| Compound | Symmetry | Functional | Result |
|---|---|---|---|
| Pd3Rh3Hf2 | Pmmm, No. 47 | r2SCAN | modulus of the Rh atomic spin moment with SO coupling 0.31 μ_B; modulus of the Pd atomic spin moment with SO coupling 0.14 μ_B; total spin mag. moment incl. SO coupling 1.15 μB per formula unit |
| Al5Cu3La | Cmcm, No. 63 | r2SCAN | unscreened plasma energy of the conduction electrons 3.42 eV; smallest principal value of unscreened ħω_p 2.45 eV; energy of the lowest plasmon mode 14.09 eV; localized surface plasmon resonance quality factor −ε1/ε2 at 633 nm 0.16; total solar absorptance of an opaque surface 37 %; daylight transmittance of a 10 nm film 16 % |
| Zn4Ag2Cu3 | C2/m, No. 12 | r2SCAN | ρλ figure of merit along the worst transport axis 8.73 ×10⁻¹⁶ Ω m² |
| Mg8Rh2Ga | C2/m | r2SCAN | absorptive part of the interband relative permittivity at 3 eV 12; absorptive part of the interband relative permittivity at 5 eV 3.9 |
| In3Y5La | P63/mcm, No. 193 | r2SCAN | magnetic Curie temperature 86 K; T_ord (mean field) 277 K; Weiss temperature θW 277 K; total magnon bandwidth W_mag 155 meV |
| In2GaBi | P4/mmm | r2SCAN+rVV10 | real part of the relative permittivity at 633 nm -42; ε2 at 633 nm 27 |
| Ag2As3 | C2/m, No. 12 | r2SCAN | electron effective mass at 18° from the normal to the bc plane 0.19 m_0; electron effective mass at 18° from the c axis 0.21 m_0; electron effective mass along b 1.1 m_0 |
| PdAgO3 | Cmmm, No. 65 | r2SCAN | formation energy from the elements -0.36 eV per atom |
| C8H6Br2HgN4 | P21/c, No. 14 | r2SCAN+rVV10 | Pugh's ductility index (B/G) 2.43; longitudinal elastic wave velocity (vl) 2.60 km s⁻¹; transverse speed of sound 1.34 km s⁻¹; average speed of sound 1.50 km s⁻¹; Debye temperature TD 191 K; minimum lattice thermal conductivity 0.54 W m-1 K-1 |
| InBiPbCl6 | P-31c, No. 163 | r2SCAN+rVV10 | principal EFG component Vzz at the In site 0.90 ×10²¹ V/m²; In quadrupolar asymmetry parameter ηQ 0.00; unsigned quadrupole coupling constant (QCC) of In 16.9 MHz; highest-frequency In NQR line 2.81 MHz; principal EFG component Vzz at the Cl site -7.90 ×10²¹ V/m²; Cl quadrupolar asymmetry parameter ηQ 0.89 |
| IrLiCs2F6 | Fm-3m, No. 225 | r2SCAN | V/N 15.8 Å3/atom |
| Al12Pd7Ca2 | P-6, No. 174 | r2SCAN | wavelength of the reflectance dip 460 nm; R at the reflectance dip 48 % |
| Co2TlRb2F7 | Imm2, No. 44 | r2SCAN+U shifted to the HSE06 gap | direct absorption onset at α = 1 μm⁻¹ 5.98 eV; computed absorption threshold measured from the band-gap energy 0.88 eV; direct absorption onset at α = 10 μm⁻¹ 6.33 eV; coefficient of direct absorption for 589 nm light 0.00 per μm; photovoltaic efficiency limit of a 0.5 μm film from direct optical transitions 0.0 % |
| SnPbKBr5 | C2/c, No. 15 | r2SCAN+rVV10 | energy above hull (E_hull) 77 meV/atom; crystal binding energy relative to isolated atoms 3.01 eV per atom; ρ_calc 4.31 g/cc; spin-orbit-corrected formation energy per atom -1.110 eV per atom |
| In3Ir2NiY3 | P-62m, No. 189 | r2SCAN | Y 4d PDOS at EF (states/eV/Y atom) 0.56; Ni 3d PDOS at EF (states/eV/Ni atom) 0.53; Ir 5d PDOS at EF (states/eV/Ir atom) 0.37; In 5s PDOS at EF (states/eV/In atom) 0.035; In 5p PDOS at EF (states/eV/In atom) 0.50 |
| HfKCsS3 | C2/c, No. 15 | r2SCAN+rVV10 | formation energy from the elements -1.74 eV per atom |